Computed values

We ran DFT (LDA) on monoclinic ordered Ba0.5Sr0.5Sb2 (Pm, monoclinic) (1/1 superlattice) (remark: doubtful: it includes the strain energy of another functional's geometry) and found that its formation energy is -0.77 eV atom⁻¹.

When tetragonal Hg2SnGeP4 (I-4, tetragonal) is calculated with SG4, the mean atomic volume is 23.4 Å³/atom.

When orthorhombic CaCo2Ga2 (Fddd, orthorhombic) is calculated with r2SCAN+rVV10, the formation energy is -0.16 eV atom⁻¹.

When a sheet of GaAlSeS (two layers, turned 180°, Se over S) is calculated with DFT (LDA) (remark: doubtful), the ionisation energy is 5.17 eV.

We ran DFT-r2SCAN on cubic NbNi2 (Fd-3m, cubic) and found that its mean atomic volume is 12.7 Å³/atom.

When tetragonal Pd2Pt2NiCu3 (P4/mmm, tetragonal) (2/2 superlattice) is calculated with SevenNet-0 (machine-learned potential), the second-order elastic constant C44 is 71.42 GPa, the polycrystalline Poisson's ratio ν (Hill average) is 0.373, the polycrystalline longitudinal sound velocity is 4.499 km/s, the shear sound speed (polycrystalline) is 2.026 km/s and the Debye temperature from elastic constants is 283.9 K.

We ran MACE-MPA-0 (machine-learned potential) on MnIr5 (Cmmm) and found that its mean atomic volume is 14.2 Å³/atom.

When tetragonal La2Lu2Si2O (I4/mmm, tetragonal) is calculated with SevenNet-l3i5 (machine-learned potential), the arithmetic mean of the Voigt and Reuss shear moduli is 33.54 GPa, the VRH Young's modulus is 89.80 GPa, the second-order elastic constant C11 is 148.9 GPa, the second-order elastic constant C12 is 84.36 GPa, the second-order elastic constant C13 is 62.03 GPa and the second-order elastic constant C33 is 128.5 GPa.

We ran DFT (LDA) on orthorhombic Ni2CuPb (Pmmn, orthorhombic) and found that its density of states within about 0.4 eV of the Fermi energy is 0.599 states/eV per atom.

When orthorhombic ordered Zr0.5Ti0.5Pd2 (Cmmm, orthorhombic) is calculated with MACE-MPA-0 (machine-learned potential), the formation energy is -0.68 eV atom⁻¹.

We ran DFT (LDA) on AuIn4Sb (R-3m) and found that its density of states within about 0.4 eV of the Fermi energy is 0.429 states/eV per atom.

We ran WC on tetragonal ordered Ta0.5Nb0.5Al3 (P4/nmm, tetragonal) (2/2 superlattice) and found that its density of states within about 0.4 eV of the Fermi energy is 0.169 states/eV per atom.